Formula, Case, Method, Remark, O 1s BE shift (initial state only) vs. mean O BE of the defect-free film [eV], Defect-induced initial-state shift in the O 1s binding energy of the same atom [eV]
amorphous InGaZnO4, "O atom (bonded to 2 In and 1 Zn; 3.52 Å from the defect) at an O vacancy holding one H (charge -1; as H on metal; the missing O was bonded to 1 In, 1 Ga and 1 Zn; nearest metals In at 1.8 Å, Zn at 1.9 Å, Ga at 2.1 Å, In at 2.7 Å and In at 3.5 Å)", r2SCAN meta-GGA, "not checked against measurements; a learned potential made the glass; it may ionize in a larger cell; metals trap two of the electrons, and in HSE06 such forms are almost never as stable as charge +1; without the cell's charged background, about 0.2 eV higher per unit of positive charge; with the core hole its sign may differ", -0.61, -0.09